Calculated properties

reduced-density amorphous InGaZnO$_4$ (ρ = 4.75 g cm⁻³), O atom (bonded to 1 In, 1 Ga and 2 Zn; 3.39 Å from the defect) at interstitial H (charge +1; as a hydroxyl; nearest metals Zn at 2.3 Å, Zn at 2.4 Å, In at 2.6 Å, Zn at 2.7 Å and Ga at 2.9 Å) / HSE06 on r2SCAN geometries (remark: such values missed their lab check; a learned potential made the glass) / ¹⁷O QCC (C_Q): -2.88 MHz
amorphous InGaZnO_x (In/Ga/Zn molar ratio 5/1/6), O atom (bonded to 2 In and 1 Ga; 3.88 Å from the defect) at an O vacancy (charge 0; the missing O was bonded to 1 In, 1 Ga and 1 Zn; nearest metals Ga at 1.5 Å, Zn at 1.7 Å, In at 2.4 Å, Zn at 3.2 Å and In at 3.7 Å) / r²SCAN (remark: such values missed their lab check; a learned potential made the glass) / ¹⁷O QCC (C_Q): 4.79 MHz / asymmetry η$_Q$ of the quadrupole coupling tensor: 0.49
amorphous InGaZnO_x (In/Ga/Zn molar ratio 2/1/2), O atom (bonded to 2 Ga and 2 Zn; 3.01 Å from the defect) at interstitial H (charge +1; as a hydroxyl; nearest metals In at 2.5 Å, Ga at 2.7 Å, In at 2.7 Å, In at 2.9 Å and Ga at 2.9 Å) / LAK on r2SCAN geometries (remark: such values missed their lab check; a learned potential made the glass) / ¹⁷O QCC (C_Q): 3.55 MHz
amorphous InGaZnO_x (In/Ga/Zn molar ratio 3/1/2), O atom (bonded to 1 In and 3 Zn; 2.80 Å from the defect) at an O vacancy (charge +2; the missing O was bonded to 1 In, 1 Ga and 2 Zn; nearest metals Ga at 1.9 Å, In at 2.4 Å, Zn at 2.4 Å, Zn at 2.9 Å and Zn at 3.0 Å) / r²SCAN (remark: such values missed their lab check; a learned potential made the glass; includes a lasting rearrangement of the glass) / ¹⁷O QCC (C_Q): -2.63 MHz / asymmetry η$_Q$ of the quadrupole coupling tensor: 0.49
amorphous InGaZnO_x (In/Ga/Zn molar ratio 2/3/1), O atom (bonded to 2 In, 1 Ga and 1 Zn; 3.82 Å from the defect) at an O vacancy holding one H (charge +1; as H on metal; the missing O was bonded to 1 In and 2 Ga; nearest metals Ga at 1.8 Å, In at 2.2 Å, Ga at 2.9 Å, Ga at 3.4 Å and Ga at 3.6 Å) / LAK on r2SCAN geometries (remark: such values missed their lab check; a learned potential made the glass; includes a lasting rearrangement of the glass) / ¹⁷O QCC (C_Q): 1.58 MHz
amorphous gallium zinc oxide with an atomic Ga:Zn ratio of 5:1, O atom (bonded to 3 Ga; 2.80 Å from the defect) at an O vacancy (charge 0; the missing O was bonded to 2 Ga and 2 Zn; nearest metals Zn at 1.6 Å, Ga at 1.6 Å, Zn at 2.2 Å, Ga at 2.3 Å and Ga at 3.2 Å) / LAK on r2SCAN geometries (remark: such values missed their lab check; a learned potential made the glass) / ¹⁷O QCC (C_Q): 5.78 MHz
amorphous InGaZnO_x (In/Ga/Zn molar ratio 1/3/6), O atom (bonded to 2 In, 1 Ga and 1 Zn; 3.16 Å from the defect) at an O vacancy holding one H (charge -1; as H on metal; the missing O was bonded to 1 In, 2 Ga and 1 Zn; nearest metals Ga at 1.7 Å, Ga at 1.7 Å, Zn at 1.9 Å, In at 2.6 Å and Ga at 3.2 Å) / LAK on r2SCAN geometries (remark: such values missed their lab check; a learned potential made the glass; metals trap two of the electrons, and in HSE06 such forms are almost never as stable as charge +1) / ¹⁷O QCC (C_Q): 1.82 MHz
amorphous InGaZnO_x (In/Ga/Zn molar ratio 2/1/1), O atom (bonded to 3 In and 1 Ga; 2.95 Å from the defect) at an O vacancy holding two H (charge +2; as one H on metal and a hydroxyl; the missing O was bonded to 4 In; nearest metals In at 2.0 Å, In at 2.3 Å, In at 2.4 Å, In at 2.7 Å and In at 3.6 Å) / LAK on r2SCAN geometries (remark: such values missed their lab check; a learned potential made the glass) / ¹⁷O QCC (C_Q): 2.60 MHz
amorphous In$_2$O$_3$, O atom (bonded to 3 In; 3.86 Å from the defect) at interstitial H (charge -1; as H on metal; nearest metals In at 1.9 Å, In at 1.9 Å, In at 2.7 Å, In at 2.7 Å and In at 3.4 Å) / HSE06 on r2SCAN geometries (remark: such values missed their lab check; a learned potential made the glass; usually not the lowest form at this charge; includes a lasting rearrangement of the glass) / ¹⁷O QCC (C_Q): 4.90 MHz